{"formula": "isolated slab with 6 metal-atom layers built from bulk ferroelectric Pca21 ZrO₂ in the (101) orientation", "case": "polar c axis, 1 O²⁻ moved from the negative face to the positive face per 1×2 surface supercell of 74 Å²", "xc": "LDA on r2SCAN+rVV10 geometries", "remark": "not checked against measurements; the bare film is only metastable", "energy of the modified slab minus that of the bare slab, per pair of charges added to the faces [eV]": -0.702}
{"formula": "unsupported (100) nanosheet comprising 6 cationic layers of antipolar Pbca-HfO₂", "case": "Miller indices referred to a 10.0 × 5.2 × 5.0 Å cell, NH substituted for O, 2 per 26 Å² surface cell on each side", "xc": "r2SCAN+rVV10", "remark": "not checked against measurements; the bare film is only metastable", "energy of reaction of the bare film with NH₃ to release H₂O, per O replaced by NH (exothermic if negative) [eV]": 0.892}
{"formula": "isolated slab with 8 metal-atom layers built from bulk ferroelectric Pca21 Hf₀.₅Zr₀.₅O₂ in the (101) orientation", "case": "polarization along c, alternating Hf and Zr planes, 3 O per 37 Å² cell on each surface replaced by 2 F each", "xc": "PBEsol on r2SCAN+rVV10 geometries", "remark": "not checked against measurements; includes the effect of the field from its faces' net charge; the bare film is only metastable; it may have no barrier to the lower form; only metastable", "reaction energy ΔEr of the pristine film with HF, releasing H₂O, per O replaced by 2 F (negative if favourable) [eV]": -2.002}